r2SCAN+rVV10 predicts that a vacuum-separated HfO2 (011) slab containing 8 cation planes and constructed from the non-centrosymmetric orthorhombic structure (space group Pca2_1) (polar axis: c, biaxial strain: -1.5%, adsorbates per 36 Å² cell: 1 OH⁻ (positive face) + 1 H⁺ (negative face)) (remark: not checked against measurements) has a polar displacement in the middle of the film as a fraction of the bulk value, along the bulk displacement direction of 106 %, a magnitude of the in-plane cation–anion polar displacement at the film center of 0.216 Å and a mid-film polar displacement δ_z (cations relative to anions, z toward the positive face) of 0.226 Å.

r2SCAN+rVV10 gives a free-standing (010) film of 6 cation layers cut from polar orthorhombic (Pca21) ZrO2 (polar axis c, bare) (remark: not checked against measurements) a polar displacement in the middle of the film as a fraction of the bulk value, along the bulk displacement direction of 112 %, a magnitude of the in-plane cation–anion polar displacement at the film center of 0.323 Å and an unsigned cation–anion polar displacement along the film normal at mid-thickness of 0.000 Å.